a slab model of the orthorhombic Pca21 HfO2 (001) surface (free-standing, 6 cation layers) (polarization axis c, -3% applied biaxial strain, 1 OH⁻ bound to the positively poled surface and as many H⁺ to the negatively poled one per 25 Å² cell) was studied in one-shot HSE06 on r²SCAN+rVV10 orbitals and geometries (remark: not checked against measurements; rough, as the bare film leaves this phase), where its adsorption energy ΔE_ads of H2O on the bare slab, normalized per pair of surface charges added (negative if stabilizing) equals 0.198 eV.
a slab model of the orthorhombic Pca21 ZrO2 (001) surface (free-standing, 3 cation layers) (polar along c, added OH⁻/H⁺ ion pairs at 1 per 27 Å² cell, anion on the positive face and cation on the negative) was studied in HSE06 on r²SCAN+rVV10 geometries (remark: not checked against measurements; the bare film is only metastable), where its adsorption energy ΔE_ads of H2O on the bare slab, normalized per pair of surface charges added (negative if stabilizing) equals -3.027 eV.
a slab model of the orthorhombic Pca21 Hf0.5Zr0.5O2 (011) surface (free-standing, 8 cation layers) (polar axis along [001], Hf and Zr ordered in alternate layers, 1×2 supercell, OH⁻ and H⁺ adsorbed on the positive and negative faces respectively, 3 of each per 75 Å²) was studied in PBEsol on r²SCAN+rVV10 geometries (remark: not checked against measurements; includes the effect of the field from its faces' net charge; the bare film is only metastable; it may have no barrier to the lower form; only metastable), where its adsorption energy ΔE_ads of H2O on the bare slab, normalized per pair of surface charges added (negative if stabilizing) equals -2.335 eV.